Computed values

compound & space group & method & result \\
\hline
GaZn4Ca5 & P4/mmm & r2SCAN & stiffness matrix element C11 55.2 GPa; stiffness matrix element C12 30.3 GPa; stiffness matrix element C13 27.4 GPa; stiffness matrix element C33 58.2 GPa; stiffness matrix element C44 36.2 GPa; stiffness matrix element C66 36.4 GPa \\
tetragonal BaO2 & - & r2SCAN & stiffness matrix element C11 138 GPa; stiffness matrix element C12 69.5 GPa; stiffness matrix element C13 35.6 GPa; stiffness matrix element C33 142 GPa; stiffness matrix element C44 31.1 GPa; stiffness matrix element C66 51.9 GPa \\
MnZnTeO6 & P-31c & r2SCAN+U & stiffness matrix element C11 329 GPa; stiffness matrix element C12 137 GPa; stiffness matrix element C13 79.7 GPa; stiffness matrix element C33 186 GPa; stiffness matrix element C44 43.9 GPa; stiffness matrix element C15 -16.0 GPa \\
C2H5Cu2N5O5S & P21/c & r2SCAN+rVV10 & stiffness matrix element C11 103 GPa; stiffness matrix element C12 31.5 GPa; stiffness matrix element C13 28.8 GPa; stiffness matrix element C22 61.1 GPa; stiffness matrix element C23 23.0 GPa; stiffness matrix element C33 43.4 GPa \\
AlCu2NiSc4 & R-3m & r2SCAN & stiffness matrix element C11 150 GPa; stiffness matrix element C12 81.3 GPa; stiffness matrix element C13 54.2 GPa; stiffness matrix element C33 181 GPa; stiffness matrix element C44 43.2 GPa; stiffness matrix element C14 -10.3 GPa \\
C11H10Cl2CuIN2S2 & P-1 & r2SCAN+rVV10 & stiffness matrix element C24 -3.1 GPa; stiffness matrix element C25 -1.9 GPa; stiffness matrix element C26 4.1 GPa; stiffness matrix element C34 0.2 GPa; stiffness matrix element C35 4.0 GPa; stiffness matrix element C36 2.0 GPa \\
La5P4S & Immm & r2SCAN+rVV10 & stiffness matrix element C11 141 GPa; stiffness matrix element C12 28.3 GPa; stiffness matrix element C13 70.9 GPa; stiffness matrix element C22 186 GPa; stiffness matrix element C23 28.3 GPa; stiffness matrix element C33 139 GPa \\
3R-CaGe2 & - & r2SCAN & stiffness matrix element C11 120 GPa; stiffness matrix element C12 26.5 GPa; stiffness matrix element C13 24.3 GPa; stiffness matrix element C33 125 GPa; stiffness matrix element C44 43.0 GPa; stiffness matrix element C14 5.0 GPa \\
La3Ag2Au & Cmmm & r2SCAN & stiffness matrix element C11 82.4 GPa; stiffness matrix element C12 45.7 GPa; stiffness matrix element C13 51.9 GPa; stiffness matrix element C22 83.2 GPa; stiffness matrix element C23 51.2 GPa; stiffness matrix element C33 81.6 GPa \\
MoWNb & Fmm2 & r2SCAN & stiffness matrix element C11 441 GPa; stiffness matrix element C12 157 GPa; stiffness matrix element C13 162 GPa; stiffness matrix element C22 381 GPa; stiffness matrix element C23 211 GPa; stiffness matrix element C33 390 GPa \\
Sn3TeSeS & P21/m & r2SCAN+rVV10 & stiffness matrix element C46 -7.0 GPa \\
C6H13NO4 & P2/c & r2SCAN+rVV10 & stiffness matrix element C46 5.0 GPa \\